Calculated properties

At the SevenNet-0 (machine-learned potential) level, ordered Zn2Sn0.5Si0.5O4 (I-4) (constrained to the Zn4GeSiO8 lattice) shows a shear modulus (Hill average) of 22.20 GPa, a Young's modulus (Hill average) of 62.04 GPa, an elastic constant C11 of 109.0 GPa, an elastic constant C12 of 92.59 GPa, an elastic constant C13 of 95.01 GPa and an elastic constant C33 of 134.7 GPa. At the PBEsol level, rock-salt AgBr (Fm-3m) shows a shear modulus (Hill average) of 10.45 GPa, a Young's modulus (Hill average) of 29.40 GPa, an elastic constant C11 of 78.30 GPa, an elastic constant C12 of 39.50 GPa and an elastic constant C44 of 6.72 GPa. Experiment gives it a shear modulus of 8.8 GPa, a Young's modulus of 25.3 GPa, a C11 of 56 GPa (single crystal, 298 K), a C12 of 33 GPa (rock-salt, single crystal, 300 K) and a C44 of 7.24 GPa (NaCl type, single crystal, 300 K). At the MACE-MPA-0 (machine-learned potential) level, NbP2 (I4/mmm) (on the lattice of NbAs2) shows a shear modulus (Hill average) of 61.12 GPa, a Young's modulus (Hill average) of 140.4 GPa, an elastic constant C11 of 166.6 GPa, an elastic constant C12 of 59.30 GPa, an elastic constant C13 of -3.73 GPa and an elastic constant C33 of 168.4 GPa. According to SevenNet-0 (machine-learned potential), Ru2PtAgAl4 (R-3m) has a shear modulus (Hill average) of 33.85 GPa, a Young's modulus (Hill average) of 95.26 GPa, an elastic constant C11 of 220.4 GPa, an elastic constant C12 of 151.2 GPa, an elastic constant C13 of 141.5 GPa and an elastic constant C33 of 229.4 GPa. At the PBE+D3(BJ) level, orthorhombic SiS2 shows a shear modulus (Hill average) of 7.69 GPa and a Young's modulus (Hill average) of 20.00 GPa. At the LDA level, LiAg7 (Fm-3m) shows a shear modulus (Hill average) of 39.47 GPa, a Young's modulus (Hill average) of 106.6 GPa, an elastic constant C11 of 147.3 GPa, an elastic constant C12 of 104.9 GPa and an elastic constant C44 of 59.76 GPa. At the PET-OMat-S (machine-learned potential) level, ordered HgSe0.25S0.75 (P-43m) shows a shear modulus (Hill average) of 17.46 GPa, a Young's modulus (Hill average) of 46.68 GPa, an elastic constant C11 of 60.36 GPa, an elastic constant C12 of 41.11 GPa, an elastic constant C44 of 26.01 GPa and a Poisson's ratio (Hill average) of 0.336. At the PET-OMAD-S (machine-learned potential) level, pyrite-type NiAs2 (Pa-3) shows a shear modulus (Hill average) of 53.46 GPa, a Young's modulus (Hill average) of 140.0 GPa, an elastic constant C11 of 214.6 GPa, an elastic constant C12 of 76.23 GPa, an elastic constant C44 of 44.94 GPa and a Poisson's ratio (Hill average) of 0.309. At the MACE-MPA-0 (machine-learned potential) level, Y2ScAlO6 (P-6m2) shows a shear modulus (Hill average) of 65.63 GPa, a Young's modulus (Hill average) of 171.8 GPa, an elastic constant C11 of 213.2 GPa, an elastic constant C12 of 112.7 GPa, an elastic constant C13 of 117.4 GPa and an elastic constant C33 of 227.1 GPa. According to PET-OMat-S (machine-learned potential), WMo2N3 (P63/mmc) has a shear modulus (Hill average) of 219.2 GPa, a Young's modulus (Hill average) of 543.6 GPa and an energy relative to the P-3m1 order of -0.056 meV/atom. According to PBE, ordered Ga0.5Al0.5Bi (P-4m2) (remark: doubtful) has a shear modulus (Hill average) of 15.84 GPa, a Young's modulus (Hill average) of 41.59 GPa, an elastic constant C11 of 55.69 GPa, an elastic constant C12 of 28.94 GPa, an elastic constant C13 of 27.38 GPa and an elastic constant C33 of 55.45 GPa. At the PET-MAD-S 1.6+D3(BJ) (machine-learned potential) level, ordered In0.5Ga0.5S0.5Te0.25Se0.25 (P3) shows a shear modulus (Hill average) of 13.33 GPa, a Young's modulus (Hill average) of 33.82 GPa, a highest zone-centre vibration of the computed cell of 331.9 cm⁻¹ and an energy relative to the P31m order of 0.036 meV/atom. At the SevenNet-0 (machine-learned potential) level, Cd3Sc2O6 (R3m) shows a shear modulus (Hill average) of 27.26 GPa, a Young's modulus (Hill average) of 76.04 GPa, an elastic constant C11 of 164.9 GPa, an elastic constant C12 of 111.5 GPa, an elastic constant C13 of 86.28 GPa and an elastic constant C33 of 183.3 GPa. At the SevenNet-l3i5 (machine-learned potential) level, BiNbO4 (Cmmm) shows a shear modulus (Hill average) of 53.27 GPa and a Young's modulus (Hill average) of 142.0 GPa. At the EAM (force field) level, CoPtNi2 (P2/m) shows a shear modulus (Hill average) of 65.43 GPa, a Young's modulus (Hill average) of 177.1 GPa, a Poisson's ratio (Hill average) of 0.353, a longitudinal speed of sound in a polycrystal of 4.660 km/s, a transverse speed of sound in a polycrystal of 2.221 km/s and an elastic Debye temperature of 328.3 K. According to MACE-MPA-0 (machine-learned potential), Na6BiAs (P4/mmm) has a shear modulus (Hill average) of 9.56 GPa, a Young's modulus (Hill average) of 24.89 GPa, an elastic constant C11 of 45.46 GPa, an elastic constant C12 of 1.68 GPa, an elastic constant C13 of 18.90 GPa and an elastic constant C33 of 21.58 GPa.